Simulation summary

r²SCAN run on TaNb3P4 (Cm) finished: unit-cell parameter a = 11.92 Å, unit-cell parameter b = 3.330 Å, lattice parameter c = 6.671 Å
r2SCAN-L run on 1T-TiS2, As-for-Ti substitution, site fraction 1/9 (remark: doubtful: it includes the strain energy of another functional's geometry) finished: substitutional energy = 4.76 eV
PET-MAD-S 1.6 (machine-learned potential) run on Pd4CuIn(110) surface (C2/m), thickness t = 10.4 Å finished: surface energy γ = 1.67 J/m2
HSE06 run on Sc2Pt4AlGe(010) surface (Amm2), thickness t = 3.5 Å (remark: doubtful: it includes the strain energy of another functional's geometry) finished: surface energy γ = 1.59 J/m2